{"compound": "gaseous AsCl2(NiPr2)", "system": "name: dichloro(diisopropylamino)arsine", "method": "ωB97X-D3(BJ)", "Hirshfeld charge on the As atom [e]": 0.35, "Hirshfeld charge on each Cl atom [e]": -0.17, "Hirshfeld charge on the diisopropylamido ligand [e]": -0.01}